Computed values

ordered Hf0.5Zr0.5SSe [No. 156], +2.4% biaxial strain in the (0001) plane, other dimensions held
functional: PET-MAD-S 1.6+D3(BJ) (machine-learned potential)
E_strained − E_unstrained: 12.54 meV atom⁻¹
mean in-plane normal stress in the tension-positive convention: 3.358 GPa

Ge5Si3 [Cm], -4.5% biaxial strain in the (001) plane
functional: DFT (PBE)
volume per atom: 21.1 Å³/atom

TaSi2CGe2 [No. 156]
functional: PET-OMAD-S (machine-learned potential)
wavenumber of the lowest-lying optical phonon at the Brillouin zone centre (negative if imaginary): -61.13 1/cm

Pb2ZrSnO6 [No. 38], -1% biaxial strain in the (001) plane
functional: r2SCAN meta-GGA
theoretical bandgap: 2.77 eV

B4N3P [No. 187]
functional: rev-vdW-DF2
remark: doubtful: the gap is so narrow that the bands may be inverted
reciprocal of the direction-averaged inverse hole effective mass: 0.048 m0

Re3Mn3Sn2 [No. 6]
functional: DFT-LDA
near-Fermi-level density of states (DOS, window half-width ≈ 0.2 eV): 0.824 states/eV per atom
spin polarisation in the vicinity of the Fermi level: 18.44 %
maximum local spin moment: 2.463 μ_B

CoCu [P63/mmc]
functional: SevenNet-l3i5 (machine-learned potential)
volume per atom: 11.5 Å³/atom

ordered Sn0.25Ge0.75Se0.5Te0.5 [No. 6]
functional: rev-vdW-DF2
enthalpy of formation: -0.20 eV atom⁻¹

BaHfN2 [No. 160], +1.2% biaxial strain in the (0001) plane
functional: DFT (PBEsol)
lattice constant a: 3.679 Å
unit cell dimension c: 20.18 Å
density ρ: 7.242 g cm⁻³
nearest-neighbor distance averaged over all atoms: 2.135 Å
shortest bond length from Ba to its first coordination sphere: 2.497 Å
distance from Ba to its farthest first-shell neighbor: 2.497 Å

PbSn [R-3m], -3% biaxial strain in the (10-10) plane
functional: MACE-MPA-0 (machine-learned potential)
volume per atom: 29.3 Å³/atom

SnC [R-3m]
functional: DFT (PBE)
wavenumber of the lowest-lying optical phonon at the Brillouin zone centre (negative if imaginary): 81.48 1/cm

ScZrCo2In [No. 65]
functional: DFT (PBE)
enthalpy of formation: -0.29 eV atom⁻¹